First-principles data

ReFeGe (P6_3/mmc, #194), on the lattice of MnFeGe by rSCAN => calculated energy gap 0.00 eV
Pd8Se7S (P1, #1), at 4.5 GPa by r2SCAN => calculated energy gap 0.00 eV
TlCdCrI6 (P312, #149) by vdW-DF2 => calculated energy gap 0.91 eV
bismuth oxyfluoride (BiOF) (R-3m, #166), +1.5% shear strain between [1-100] and [0001] by HSE06+D3 => calculated energy gap 4.30 eV; vs lab value: unstrained BiOF (P4/nmm): band gap 3.64 eV
Na2PtS2 (Immm, #71), +1.6% uniaxial strain along [010] by r2SCAN => calculated energy gap 0.94 eV
KTl2TaSe4 (I-42m, #121), on the lattice of RbTl2TaSe4 by DD-r2SCANH => calculated energy gap 3.21 eV
WNb2Pt (Amm2) by TPSS => calculated energy gap 0.00 eV
MgSn2Cl6 (C2/m, #12) by GW (G₀W₀@PBE) => calculated energy gap 4.51 eV
Sn5SSe3Te (I4mm, #107), +2% uniaxial strain along [001] by HSE03 => calculated energy gap 0.21 eV
ScTi3Bi2P2 (P-3m1, #164), P3m1 order with 2% unlike pairs by HSE06 => calculated energy gap 0.00 eV
ferrous pyrophosphate (Fe2P2O7) (C2/m, #12), +1% uniaxial strain along [010], other dimensions held by HSE06 (remark: doubtful: this method may have relaxed the cell to another structure than the given one) => calculated energy gap 1.27 eV
calcium orthostannate (Ca2SnO4) (Pbam, #55), +3% biaxial strain in the (010) plane by HSEsol => calculated energy gap 4.03 eV; vs lab value: unstrained Ca2SnO4 (Pbam): band gap 5.05 eV